Crystal, Symmetry, System, Functional, Remark, Result
+2 charged peroxide defect (self-trapped holes) in melt-quenched amorphous InGaZnO4 (270 K/ps), -, "on atoms within a few Å of an O site at the top of the valence band, originally bonded to Zn at 1.95 Å, In at 2.10 Å, Ga at 2.12 Å, Ga at 2.13 Å", DD-PBE0, "a learned potential made the glass; not checked against measurements, and a related check on crystals missed; one site in one model; includes a lasting rearrangement of the glass", (+2/0) thermodynamic transition level below the conduction band edge 2.12 eV; (+2/0) thermodynamic transition level above the valence band edge 1.32 eV
gaseous PbBr2, -, name: lead dibromide, ωB97M-V without VV10//ωB97X-D3(BJ), not checked against measurements, orientationally averaged static electronic polarizability 13.3 Å³
reaction Al(Me-amd)(CH3)* → Al(Me-amd)* + CH3* on Ni(111), -, "Me-amd: N,N'-dimethylacetamidinate", optB88-vdW//rev-vdW-DF2, this method puts whole depositions too far uphill, ΔE_r (each adsorbed species calculated separately) 0.07 eV
OH* on Ir(211), -, 1.09 nm² cell, optB88-vdW//rev-vdW-DF2, at best metastable in rev-vdW-DF2, mean energy of formation per adsorbate from H2O(g) and H2(g) at 11.0 per nm² -0.32 eV
5-layer stack of MoS2 in AbA BcB AbA BaB CbC stacking, -, "sites lettered from the bottom, anions in capitals", HSE06 on r²SCAN+rVV10 geometries, not checked against measurements, calculated electronic band gap 1.5 eV
(101) surface of α-cristobalite SiO2 with a single-silanol density of 4.9 nm⁻², -, "C atom (in C8H21HfN2O; bonded to 3 H and C; one of 4 alike) of the adsorbed product of the step O-Hf(NEt2)3* + H2O → O-Hf(NEt2)2(OH)* + HNEt2 (earlier: Hf(NEt2)4 binds at O-H and loses NEt2 as HNEt2), coverage 0.61 per nm²", r²SCAN+rVV10, the product may have lower forms, bond distance R(C–H) 1.09 Å; C–C bond length 1.53 Å; Δz above the uppermost heavy atom of the adsorbate-free surface 5.0 Å
amorphous HfO2 surface with an OH density of 6.7 nm⁻², -, "reaction O-H* + Ru(C6H6)(chd) → O-Ru(C6H6)(chd·H)* (Ru(C6H6)(chd) = (benzene)(1,3-cyclohexadiene)ruthenium), 1.19 nm² cell", optB88-vdW//r²SCAN+rVV10, not checked against measurements; one patch of a glass that a learned potential made, energy change of reaction from isolated reactants to adsorbed products -0.85 eV
"SiH2Cl2 on Si0.5Ge0.5(100) whose Si–Ge dimers carry OH on Si and H on Ge, alternating sides along the row", -, "coverage 0.82 per nm², intact", r²SCAN+rVV10, one random arrangement of the alloy, deformation energy of the surface 0.06 eV; molecular deformation energy on adsorption 0.07 eV; interaction energy of the deformed adsorbate and surface -0.64 eV; nonlocal vdW term of the adsorption energy -0.25 eV; ΔZPVE upon adsorption 0.03 eV; ω_max of the adsorbate (harmonic) 2311 1/cm
Ru(0001) slab with an adatom, -, "reaction RuCl2(CO)* + CO(g) → RuCl2(CO)2* at the added Ru atom (originally bonded to 3 Ru), 1.57 nm² cell", r²SCAN+rVV10, not checked against measurements; a state may be metastable; its electronic state is in doubt, reaction energy of the ligand's uptake -2.31 eV
ZnF2(110) slab, -, "reaction Zn* + 2 F* + 2 pyridine(g) → Zn vacancy + ZnF2(py)2(g) (py = pyridine) at a top Zn atom (originally bonded to 5 F), 1.65 nm² cell", ωB97M-V//r²SCAN+rVV10, not checked against measurements, overall reaction energy per removed atom 1.77 eV
bare Cu(111), -, "CF3C2H4SH adsorbed, 0.88 nm² cell", transition-state theory on optB88-vdW//r²SCAN+rVV10, not checked against measurements, "E_a(molecular desorption, 250 °C) in the Arrhenius rate law 0.74 eV; decadic logarithm of the molecular desorption rate constant in s⁻¹ at 150 °C 8.7; decadic logarithm of the molecular desorption rate constant in s⁻¹ at 250 °C 10.4; decadic logarithm of the molecular desorption rate constant in s⁻¹ at 350 °C 11.5; decadic logarithm of the molecular desorption rate constant in s⁻¹ at 450 °C 12.3"
CoSi2, Fm-3m, "isolated 0.71 nm thick (100) slab, 5 atomic layers, both faces Si-terminated, with 7.1 Cl atoms/nm² adsorbed in an ordered layer on the top face, 300 K, current along [011]", RPBE on rescaled r²SCAN geometries, not checked against measurements, conductance per unit width in the ballistic limit (Fermi energy shifted by -0.2 eV) 7.15 G₀/nm; conductance per unit width in the ballistic limit (Fermi energy shifted by -0.1 eV) 6.82 G₀/nm; conductance per unit width in the ballistic limit (Fermi energy shifted by +0.1 eV) 7.79 G₀/nm; conductance per unit width in the ballistic limit (Fermi energy shifted by +0.2 eV) 7.57 G₀/nm
gaseous P(SH), -, name: (sulfanyl)phosphorus, ωB97M-V//ωB97X-D3(BJ), "the singlet is spin-contaminated, so the true gap may differ much; a ground state's spin is unsure", S–T gap E_singlet − E_triplet (without ZPVE) 0.10 eV
gas-phase DEA reaction MoF5Cl + e⁻ → MoF4Cl + F⁻, -, -, ωB97M-V//ωB97X-D3(BJ), not checked against measurements, thermochemical threshold E_th(0 K) -0.13 eV
gaseous CCl2, -, name: dichloromethylene, CCSD(T)//ωB97X-D3(BJ), -, vertical ionization energy 10.03 eV; AIE 9.24 eV; adiabatic EA 1.56 eV
MoOCl4(a) → MoCl4(a) + O(a) on the Mo(110) surface with a preadsorbed boron density of 23.2 atoms/nm², -, 1.12 nm² cell, rev-vdW-DF2, this method missed its lab check on clean surfaces' barriers; an earlier saddle may be higher, "transition-state level on the energy profile, with the gas-phase reactant as zero -0.99 eV"
ScRuSi, Pnma, "averaged over orientations, single crystal with fully diffuse surfaces", r²SCAN + a Boltzmann size-effect model, not checked against measurements; its bulk resistivity comes from a calculation that missed its lab check, electrical resistivity at T = 295 K for a square cross-section interconnect line with 5 nm width 113 micro-ohm cm; electrical resistivity at T = 295 K for a square cross-section interconnect line with 10 nm width 96.9 micro-ohm cm; electrical resistivity at T = 295 K for a square cross-section interconnect line with 20 nm width 89.1 micro-ohm cm; electrical resistivity at T = 295 K for a square cross-section interconnect line with 50 nm width 84.7 micro-ohm cm
"NH2/H-terminated Si(100)-(2×1) (one of each per dimer, all NH2 on the same side of the dimer row)", -, "reaction N-H* + AlMe3 → N-AlMe2* + CH4 (first ligand exchange), 1.18 nm² cell", transition-state theory on rev-vdW-DF2//r²SCAN+rVV10, r2SCAN+rVV10 missed its lab check on barriers, "base-10 log of the elementary-step rate constant, in s⁻¹, from the adsorbed initial state at 400 °C 5.8"
amorphous In-Ga oxide (In:Ga = 2:1), -, "Ga atom (bonded to 5 O; to 4 O without the defect; 3.11 Å from the defect) at an O vacancy (charge +2; the missing O was bonded to 1 In and 2 Ga; nearest metals Ga at 2.3 Å, Ga at 2.4 Å, In at 2.4 Å, Ga at 3.1 Å and Ga at 3.1 Å)", LAK on r²SCAN geometries, such values missed their lab check; a learned potential made the glass; the structure isn't a minimum in HSE06; includes a lasting rearrangement of the glass, ⁷¹Ga NMR quadrupolar coupling parameter C_Q 12.5 MHz
"H-terminated Ge(100)-(2×1), one H per surface dimer atom", -, "SiH3Cl adsorbed, 1.28 nm² cell, gas at 10 Pa", transition-state theory on rev-vdW-DF2//r²SCAN+rVV10, not checked against measurements, "base-10 logarithm of the equilibrium fractional coverage of the intact adsorbate at 250 °C, without reactions -9.4"
MoO2(NH2)Cl2 adsorbed on Mo/N-terminated β-Mo2N(001), -, -, r²SCAN+rVV10//rev-vdW-DF2, the same calculation in rev-vdW-DF2 missed its lab check, E_f [Mo(s)/HCl(g)/NH3(g)/H2O(g)/H2(g) references] -6.77 eV
SiHI2 adsorbed on Si-terminated Mo3Si(110), -, -, optB88-vdW//rev-vdW-DF2, "the same calculation in rev-vdW-DF2 missed its lab check; some starts fell apart, so it may be short-lived", "formation energy taking HI(g), SiH4(g) and H2(g) as reference states -3.33 eV"
the gas-phase dissociative electron attachment e⁻ + FeCpH → FeH + Cp⁻, -, -, PBE0-D3(BJ)//ωB97X-D3(BJ), not checked against measurements, thermochemical threshold E_th(0 K) 1.95 eV
β-Si3N4, P63/m, "silicon–vacancy complex (Si_N–Va_N), on the N site with 3 Si neighbours at a mean 1.73 Å and the N site with 3 Si neighbours at a mean 1.74 Å, net spin 1 μB at charge +3 and 0 μB at charge +2", HSE06, "the pair isn't bound at some charges; such barriers missed their lab check, and real ones can be far lower", "classical barrier to hole trapping by the defect in charge state +2, from configuration-coordinate curves 0.12 eV; Marcus hole-capture barrier, q = +2 0.12 eV"
m-ZrO2(-111) hydroxylated with 4.5 bridging OH nm⁻², -, "reaction HfCl4 → HfCl3* + Cl*, 1.33 nm² cell", optB88-vdW//r²SCAN+rVV10, r2SCAN+rVV10 missed its lab check on barriers; an unconfirmed saddle; the saddle may be that of another motion, apparent activation energy relative to the separated reactants -1.86 eV
bare RuAl(110), -, "Cl atom (bonded to Al and 2 Ru of the surface) of reacted MoCl5 (split into Cl4Mo (on Al and Ru) and Cl (on Al and Ru)), coverage 1.00 per nm²", RPBE ΔSCF on r²SCAN+rVV10 geometries, "its lab check passed, but had no case like this; other products may be lower", "Cl 2p3/2 BE (vs. E_F, one-point calibration to experiment) 198.99 eV"
monoclinic (P21/c) ZrO2 with Al on 3.12% and Y on 3.12% of cation sites and compensating vacancies on 1.56% of O sites, -, "stress-free, one quasi-random Zr30AlYO63 cell", r²SCAN+rVV10, -, "Z*(Al), mean 3.35 e; Z*(Zr), mean 5.26 e; Z*(Y), mean 3.96 e; Z*(O), mean -2.62 e"
cubic In2O3, -, "zirconium substitutional on indium (Zr_In), on the 24d site with 6 O neighbours at a mean 2.19 Å", HSE06, a further charge may be stable; this method missed its lab check, highest stable defect charge state 1 e; lowest stable charge state 0.00 e
bond-breaking step that turns adsorbed CNH into adsorbed CN plus hydrogen adatom on Al/Co-terminated CoAl(110), -, -, r²SCAN+rVV10//rev-vdW-DF2, not checked against measurements; the slab's lower magnetic state isn't used, ΔE_r (each adsorbed species calculated separately) -0.54 eV